First-principles data

Formula  Space group  Theory  Result
Ag-Zn compound Ag5Zn4  I4/mmm, no. 139  DFT (r2SCAN)  nearest-neighbour Zn–Zn distance 2.68 Å; minimum Ag–Zn interatomic distance 2.70 Å
bismuth copper vanadium oxide (Bi4Cu3V2O14)  P-1, no. 2  r2SCAN+U  absolute value of the spin moment μS at the Cu site (SOC included) 0.68 μ_B
sodium plutonium sulfide (Na2PuS3)  C2/m, no. 12  DFT (r2SCAN)  formation energy from the elements -1.7 eV per atom
MnSe2  R-3m  r2SCAN+rVV10  worst-axis resistivity scaling figure of merit ρ0 × λ 62.1 ×10⁻¹⁶ Ω m²; spin polarization P of the electric current 98 %
Mg2V2O7 (magnesium pyrovanadate)  C2/c, no. 15  DFT (r2SCAN)  unsigned quadrupole coupling constant (QCC) of V 4.02 MHz; highest nuclear quadrupole resonance frequency of vanadium 0.838 MHz
Sc-Zr-Al compound ScZr5Al6  Immm, no. 71  DFT (r2SCAN)  average atomic basin volume of scandium from Bader analysis 12.2 Å³; average atomic basin volume of zirconium from Bader analysis 17.8 Å³; average atomic basin volume of aluminum from Bader analysis 21.5 Å³
Pa3PuN7  Cmcm  DFT (r2SCAN)  electron effective mass along [001] 1.4 mₑ; effective electron mass in the b direction 2.6 mₑ; me* along a 5.1 mₑ
sodium thallium iridium chloride (NaTl2IrCl6)  Fm-3m, no. 225  r2SCAN+SOC  valence-band spin splitting 0.00 meV; spin-splitting parameter α of the valence band 0.00 eV Å; spin-orbit-induced spin splitting in the conduction band 0.00 meV; conduction-band spin-splitting coefficient α 0.00 eV Å
barium magnesium copper silicide (BaMgCu2Si2)  P-3m1, no. 164  DFT (r2SCAN)  average atomic basin volume of barium from Bader analysis 27.9 Å³; average atomic basin volume of magnesium from Bader analysis 5.5 Å³; average atomic basin volume of copper from Bader analysis 18.0 Å³; average atomic basin volume of silicon from Bader analysis 23.9 Å³
La5AuZn2  I4/mcm  DFT (r2SCAN)  worst-axis resistivity scaling figure of merit ρ0 × λ 44.5 ×10⁻¹⁶ Ω m²
Zr-Fe-Ga compound Zr3Fe8Ga  R3m, no. 160  DFT (r2SCAN)  plasma frequency 2.56 eV; root mean square (RMS) electron velocity on the Fermi surface 2.63 ×10⁵ m/s; ρλ 22.4 ×10⁻¹⁶ Ω m²; minimum plasma frequency 2.47 eV; maximum plasma frequency 2.60 eV; ρ0λ along the best axis 21.6 ×10⁻¹⁶ Ω m²
C4H20N4O6P2Zn  P21/c  r2SCAN+rVV10  electron effective mass along [10−1] 0.80 mₑ; effective electron mass in the b direction 0.87 mₑ; electron effective mass at 6° from [101] 3.0 mₑ
barium iridium gold antimonide (BaIrAuSb2)  P4/nmm, no. 129  r2SCAN+rVV10  L* 71; a* coordinate in CIELAB color space 2; b* 3; chroma in the CIE L*a*b* colour space 4
tantalum molybdenum nitride (Ta3Mo3N4)  P4mm, no. 99  DFT (r2SCAN)  imaginary part of the interband dielectric function at 0.5 eV 33; imaginary part of the interband dielectric function at 0.75 eV 27; imaginary part of the interband dielectric function at 1 eV 27; imaginary part of the interband dielectric function at 1.25 eV 24; imaginary part of the interband dielectric function at 1.5 eV 23; imaginary part of the interband dielectric function at 2 eV 17
Fe-Co compound Fe3Co4  R-3m, no. 166  DFT (r2SCAN)  μ0M 2.34 T; P(EF) -59 %
indium chromium sulfide (InCr2S4)  Fd-3m, no. 227  DFT (r2SCAN)  indium 5s density of states at the Fermi energy per eV per indium atom 0.13; indium 5p density of states at the Fermi energy per eV per indium atom 0.15; chromium 3d density of states at the Fermi energy per eV per chromium atom 0.57; sulfur 3p density of states at the Fermi energy per eV per sulfur atom 0.13